Calculated properties

## Ir(111) (clean surface), surface Ir atom (bonded to 9 Ir, and to Hf of the adsorbate; level with the adsorbate-free surface's top heavy atom) beside intact adsorbed HfCl4, surface coverage 0.98 nm⁻²
r2SCAN+rVV10 results
minimum bond distance r_min(Ir–Ir): 2.65 Å
d_max(Ir–Ir): 2.84 Å
interatomic distance of the Ir-Hf bond (substrate to adsorbate): 2.54 Å